{"formula": "α-quartz SiO2", "sg": "P3221", "case": "Re on Si's site, charge +1, spin 1, about C2 symmetry, nucleus: Re with 4 O at 1.82 to 1.83 Å, part of the defect and with the most spin", "xc": "DD-PBE0 on HSE06 geometries", "remark": "transition-metal guests' couplings missed their lab check; the orbital term is left out, and may be large", "anisotropic ¹⁸⁷Re hyperfine constant b (A∥ = a + 2b) [MHz]": -35.2}
{"formula": "antiferrodistortive strontium titanium oxide", "case": "substitutional rhenium on the titanium site, charge 0, spin 3/2, about C4h symmetry, nucleus: Re with 6 O at 1.99 Å, part of the defect and with the most spin", "xc": "HSE06 hybrid DFT", "remark": "transition-metal guests' couplings missed their lab check; some of the distortion may be the host's own; the orbital term is left out, and may be large", "anisotropic ¹⁸⁷Re hyperfine constant b (A∥ = a + 2b) [MHz]": -0.16}